At the HSE06 ΔSCF on r2SCAN geometries level, an O atom (neighbours Ga at 1.81 Å (which has 4 O), Ga at 1.86 Å (4 O), Zn at 1.99 Å (4 O)) in amorphous Ga-Zn oxide (Ga:Zn = 2:1) (defect-free, quenched sample 6) (remark: not checked against measurements; a learned potential made the glass) shows a core-level O 1s binding-energy shift (relative to its element's mean in the defect-free film) of 0.22 eV.
According to HSE06 ΔSCF, an O atom (bonded to 1 H at 0.97 Å and 3 Ga at 1.92 to 2.21 Å; bonded to the added H; 5.8 Å into the β-Ga2O3 from the interface) at an O vacancy with added 2 H (charge +2; 2.4 Å into the β-Ga2O3 from the interface) in a stack of β-Ga2O3(-201) capped with amorphous Al2O3 (remark: atoms' shifts narrowly missed their lab check; one small model of the interface; the glass has partly ordered) has a core-level O 1s binding-energy shift (relative to the mean line inside the β-Ga2O3 without the defect) of 2.75 eV.
According to PBEsol ΔSCF on HSE06 geometries, an O atom (bonded to 2 Si at 1.64 to 1.65 Å with an angle of 139°; 2.1 Å from the defect's centre; 1.1 Å into the amorphous SiO2 from the interface) at a Si vacancy (charge -2; 0.7 Å into the 4H-SiC from the interface) in a stack of SiO2/4H-SiC(11-20) (remark: atoms' shifts narrowly missed their lab check; one small model of the interface; atoms move off their sites; not converged with the cell's size) has a core-level O 1s binding-energy shift (relative to the mean line inside the amorphous SiO2 without the defect) of -1.40 eV, an initial-state part of the O 1s shift (relative to the mean line inside the amorphous SiO2 without the defect) of -0.63 eV and a final-state (screening) part of the O 1s shift (relative to the mean line inside the amorphous SiO2 without the defect) of -0.77 eV.
At the r2SCAN ΔSCF level, an O atom (of a hydroxyl; neighbours Ga at 1.87 Å (which has 4 O), Zn at 2.10 Å (4 O); H at 0.961 Å; 0.96 Å from the defect) at interstitial H (charge -1; as a hydroxyl; nearest metals Ga at 2.4 Å, Ga at 2.6 Å, Zn at 2.7 Å, Ga at 2.8 Å and Ga at 2.8 Å) in amorphous oxide of Ga and Zn in the atomic ratio 1:1 (remark: a learned potential made the glass; metals trap two of the electrons; without the cell's charged background, about 0.2 eV higher per unit of positive charge) shows a core-level O 1s binding-energy shift (relative to its element's mean in the defect-free film) of 1.40 eV.
At the r2SCAN ΔSCF level, an O atom (bonded to 3 Zr at 2.00 to 2.25 Å; 1.9 Å from the defect's centre; 5.3 Å into the amorphous ZrO2 from the electrode's outer plane) at an O vacancy (4.1 Å into the amorphous ZrO2 from the electrode's outer plane) in a stack of amorphous ZrO2 between TiN(001) electrodes with 5.2 more O per nm² (remark: atoms' shifts narrowly missed their lab check; one small model of the interface; includes a wider rearrangement of the stack; atoms move off their sites; a lower structure may be missing; the shift's zero is unsure by a few tenths of an eV) shows a core-level O 1s binding-energy shift (relative to the mean line 3 to 5.5 Å from the metal in the amorphous ZrO2 without the defect) of -0.11 eV.
At the HSE06 ΔSCF on r2SCAN geometries level, an O atom (neighbours Ga at 1.86 Å (which has 4 O), Ga at 1.86 Å (4 O), Ga at 1.97 Å (4 O); 2.4 Å from the defect) at an O vacancy (charge 0; the missing O was bonded to 3 Ga; nearest metals Ga at 1.4 Å, Ga at 1.6 Å, Ga at 2.0 Å, Ga at 2.8 Å and Zn at 3.1 Å) in amorphous oxide of Ga and Zn in the atomic ratio 5:1 (remark: not checked against measurements; a learned potential made the glass) shows a core-level O 1s binding-energy shift (relative to its element's mean in the defect-free film) of 0.19 eV.
At the r2SCAN ΔSCF level, the Mg_Hf–Cu_i pair in monoclinic hafnium dioxide (space group No. 14) (charge -3, atom: O with 1 Cu at 2.01 Å, 2 Hf at 2.07 to 2.09 Å, 1 Mg at 2.09 Å and 1 O at 2.54 Å, 2.0 Å from the defect) (remark: such values missed their lab check) shows a core-level O 1s binding-energy shift (relative to the same site in the perfect crystal) of -1.25 eV, a core-level O 1s binding-energy shift (relative to the mean over O's sites in the perfect crystal) of -1.50 eV, an initial-state part of the O 1s shift (relative to the same site in the perfect crystal) of -0.92 eV and a final-state (screening) part of the O 1s shift (relative to the same site in the perfect crystal) of -0.33 eV.
According to HSE06 ΔSCF on r2SCAN geometries, an O atom (neighbours Zn at 2.04 Å (which has 4 O), In at 2.17 Å (5 O), In at 2.18 Å (5 O), In at 2.50 Å (5 O); 2.21 Å from the defect) at an O vacancy (charge +2; the missing O was bonded to 3 In and 1 Zn; nearest metals Zn at 2.1 Å, In at 2.4 Å, In at 2.5 Å, In at 3.0 Å and Zn at 3.7 Å) in amorphous oxide of In and Zn in the atomic ratio 2:1 (remark: not checked against measurements; a learned potential made the glass; includes a lasting rearrangement of the glass; without the cell's charged background, about 0.2 eV higher per unit of positive charge) has a core-level O 1s binding-energy shift (relative to its element's mean in the defect-free film) of 0.15 eV.
According to PBEsol ΔSCF on HSE06 geometries, an O atom (bonded to 1 Si at 1.54 Å and 1 Ga at 1.85 Å with an angle of 155°; 2.6 Å from the defect's centre; 1.0 Å into the amorphous SiO2 from the interface at the Ga face (0001) of GaN) at an O vacancy (charge +2; 0.7 Å into the amorphous SiO2 from the interface at the Ga face (0001) of GaN) in a stack of SiO2 on polar GaN surfaces (remark: atoms' shifts narrowly missed their lab check; one small model of the interface) has a core-level O 1s binding-energy shift (relative to the mean line inside the amorphous SiO2 without the defect) of 0.74 eV, an initial-state part of the O 1s shift (relative to the mean line inside the amorphous SiO2 without the defect) of 1.66 eV and a final-state (screening) part of the O 1s shift (relative to the mean line inside the amorphous SiO2 without the defect) of -0.92 eV.
At the HSE06 ΔSCF on r2SCAN geometries level, an O atom (neighbours Ga at 1.85 Å (which has 4 O), In at 2.14 Å (5 O), In at 2.18 Å (5 O); 2.61 Å from the defect) at an O vacancy (charge 0; the missing O was bonded to 3 In and 1 Ga; nearest metals In at 1.5 Å, In at 2.4 Å, Ga at 2.5 Å, In at 2.6 Å and In at 2.8 Å) in amorphous In-Ga oxide (In:Ga = 3:1) (remark: not checked against measurements; a learned potential made the glass; it may ionize in a larger cell; includes a lasting rearrangement of the glass) shows a core-level O 1s binding-energy shift (relative to its element's mean in the defect-free film) of 0.06 eV.
At the r2SCAN ΔSCF level, an O atom (neighbours Ga at 1.92 Å (which has 6 O), In at 2.03 Å (4 O), In at 2.20 Å (6 O); 3.03 Å from the defect) at an O vacancy (charge 0; the missing O was bonded to 1 In and 2 Ga; nearest metals In at 1.3 Å, Ga at 1.6 Å, In at 3.5 Å, Ga at 3.5 Å and Ga at 3.5 Å) in amorphous oxide of In and Ga in the atomic ratio 1:1 (remark: not checked against measurements; a learned potential made the glass; includes a lasting rearrangement of the glass) shows a core-level O 1s binding-energy shift (relative to its element's mean in the defect-free film) of -0.44 eV.
According to PBEsol ΔSCF on r2SCAN+rVV10 geometries, an O atom (in O3; bonded to O, and to Si of the surface) of reacted O3 (turned into ClO3 (with Cl from the slab, on Si)) on α-cristobalite SiO2(101) with 4.9 Cl per nm² (coverage 0.61 per nm²) (remark: not checked against measurements; other products may be lower; less sure, as electrons probably drifted into a level that the hole pulls down) has a core-level O 1s binding-energy shift (relative to O bonded to O in gaseous O3) of -3.48 eV.